Task: estimate the DFT (PBE) result for tetragonal RbSn2PCl6 (P4/mmm, #123) (biaxial ε_∥ = -2.4%, (100) plane).
Answer: electronic density of states near the Fermi level (within about 0.2 eV) 1.395 states/eV per atom